Simulation summary

When TiNb5Sn2 in P-4m2, tetragonal is calculated with r2SCAN, the net magnetic moment μ is 0.00 μ_B/atom.

When NbFe4Au in F-43m, cubic is calculated with r2SCAN, the net magnetic moment μ is 1.43 μ_B/atom.

We ran r2SCAN on Cr3PdPt12 in P4/mmm, tetragonal and found that its net magnetic moment μ is 0.00 μ_B/atom.

When CeGa3(BO3)4 in R32 is calculated with r2SCAN+U, the net magnetic moment μ is 0.05 μ_B/atom.

We ran r2SCAN on VPd12Bi3 in P4/mmm, tetragonal and found that its net magnetic moment μ is 0.15 μ_B/atom.

We ran r2SCAN on MoMnCo6 in Pmm2, orthorhombic and found that its net magnetic moment μ is 0.00 μ_B/atom.

When TiSiTe3 in R-3, rhombohedral is calculated with r2SCAN+rVV10, the net magnetic moment μ is 0.00 μ_B/atom.

When BiMnSe2 in R-3m is calculated with r2SCAN+rVV10, the net magnetic moment μ is 0.99 μ_B/atom.

When InCrWO6 in P-31c, trigonal is calculated with r2SCAN+U, the net magnetic moment μ is 0.00 μ_B/atom.

When Fe14ZnGa in Cmmm, orthorhombic is calculated with r2SCAN, the net magnetic moment μ is 2.27 μ_B/atom.

When CeCoSiH in P4/nmm is calculated with r2SCAN, the net magnetic moment μ is 0.00 μ_B/atom.

When MnPt4Zn3 in I4/mmm, tetragonal is calculated with r2SCAN, the net magnetic moment μ is 0.00 μ_B/atom.

When ZrMnCu4 in F-43m, cubic is calculated with r2SCAN, the net magnetic moment μ is 0.65 μ_B/atom.

When La2MnNi3Ge4 in P-4m2, tetragonal is calculated with r2SCAN, the net magnetic moment μ is 0.00 μ_B/atom.

When NiCoSnF6 in P312, trigonal is calculated with r2SCAN+U, the net magnetic moment μ is 0.00 μ_B/atom.

When Ca2CuIrO6 in P21/c, monoclinic is calculated with r2SCAN, the net magnetic moment μ is 0.00 μ_B/atom.

We ran r2SCAN on Y3Sc3NiTe2 in P-62m, hexagonal and found that its net magnetic moment μ is 0.14 μ_B/atom.

When La3AgIn2 in P-3m1, trigonal is calculated with r2SCAN, the net magnetic moment μ is 0.13 μ_B/atom.

We ran r2SCAN+U on NiSc2TiO6 in R3, rhombohedral and found that its net magnetic moment μ is 0.00 μ_B/atom.

We ran r2SCAN+U on MnPd3O6 in Cmmm, orthorhombic and found that its net magnetic moment μ is 0.00 μ_B/atom.

We ran r2SCAN+U+rVV10 on InSnVBr6 in P312 and found that its net magnetic moment μ is 0.00 μ_B/atom.

When CuRhO3 in Cmmm is calculated with r2SCAN+U, the net magnetic moment μ is 0.00 μ_B/atom.

We ran r2SCAN on FeZnSb2 in P-3m1, trigonal and found that its net magnetic moment μ is 0.00 μ_B/atom.

When SrRhIrO6 in P312, trigonal is calculated with r2SCAN, the net magnetic moment μ is 0.00 μ_B/atom.

We ran r2SCAN on Co2Be in I4/mmm, tetragonal and found that its net magnetic moment μ is 0.92 μ_B/atom.

We ran r2SCAN on CaY2Zn in P4mm, tetragonal and found that its net magnetic moment μ is 0.00 μ_B/atom.

When TiAgZn2 in Fm-3m, cubic is calculated with r2SCAN, the net magnetic moment μ is 0.00 μ_B/atom.

When BaCaMnS3 in Cmcm is calculated with r2SCAN+rVV10, the net magnetic moment μ is 0.00 μ_B/atom.

When Li2UTi2Se6 in C2/m, monoclinic is calculated with r2SCAN, the net magnetic moment μ is 0.36 μ_B/atom.

We ran r2SCAN on CuPuZrS4 in Imma, orthorhombic and found that its net magnetic moment μ is 0.71 μ_B/atom.

We ran r2SCAN+rVV10 on Rb3CeBi2S6 in C2/m, monoclinic and found that its net magnetic moment μ is 0.08 μ_B/atom.

We ran r2SCAN+U on Zn2V3O8 in C2/m, monoclinic and found that its net magnetic moment μ is 0.00 μ_B/atom.